Computed values

Nickel diffusion by exchange with a vacancy in vanadium(III) nitride (space group P-6m2) (on V's site, paired with a vacancy of V) was studied in HSE06 on r2SCAN geometries (remark: not checked against measurements; a hybrid on so coarse a k-mesh is unreliable in a metal; activation energies built on it missed their lab check), where its migration barrier (within the (001) plane) equals 1.75 eV.
Ta migration by the interstitial mechanism in TiSi2 (space group Cmcm) (axes a < c < b) was studied in PBEsol on r2SCAN geometries (remark: not checked against measurements), where its migration barrier (within the (010) plane) equals 1.92 eV, its migration barrier (in all three dimensions) equals 3.23 eV, its solution energy at the highest saddle (against bulk Ta) equals 6.75 eV, its energy of the true interstitial above the lowest form, where it takes a host atom's site equals 0.84 eV and its migration barrier as a true interstitial, never resting on a host atom's site equals 1.08 eV.
K migration by the vacancy mechanism in ZrN (space group Fm-3m) (on Zr's site, paired with a vacancy of Zr) was studied in optB86b-vdW on r2SCAN geometries (remark: not checked against measurements; activation energies built on it missed their lab check), where its migration barrier (in all three dimensions) equals 4.17 eV and its top of the highest hop in which the guest moves (above the lowest guest-vacancy pair) equals 2.49 eV.
Niobium diffusion by exchange with a vacancy in AlIr (space group Pm-3m) (on Al's site, paired with a vacancy of Al) was studied in RPBE on r2SCAN geometries (remark: not checked against measurements; activation energies built on it missed their lab check), where its migration barrier (in all three dimensions) equals 3.23 eV and its top of the highest hop in which the guest moves (above the lowest guest-vacancy pair) equals 3.23 eV.